According to revPBE, CaF$_{2}$ in Pmc2$_{1}$, no. 26 (+3.38% shear strain between [100] and [010]) has an energy relative to the unstrained cell of 0.093 meV/atom and a shear stress of 0.067 GPa.
According to EAM (force field), W$_{5}$Mo$_{2}$ in Fmmm, no. 69 (-1.5% biaxial strain in the (001) plane) has an energy relative to the unstrained cell of 12.48 meV/atom and a mean in-plane stress, positive in tension of -8.637 GPa.
At the PET-OMat-S+D3(BJ) (machine-learned potential) level, MoSSe in P3m1, no. 156 (+0.5% biaxial strain in the (0001) plane) shows an energy relative to the unstrained cell of 0.676 meV/atom and a mean in-plane stress, positive in tension of 1.159 GPa.
At the r2SCAN meta-GGA level, ordered SnS$_{1.5}$Se$_{0.5}$ in Imm2, no. 44 (+2.4% uniaxial strain along [100], other dimensions held) shows an energy relative to the unstrained cell of 3.566 meV/atom and a uniaxial stress, positive in tension of 1.970 GPa.